Calculated properties

| compound | space group | functional | remark | net spin moment [μB/atom] |
|---|---|---|---|---|
| La₂NiRuGe₂ | P4̄m2 | DFT (r2SCAN) | the magnetic order is undecided | 0.1 |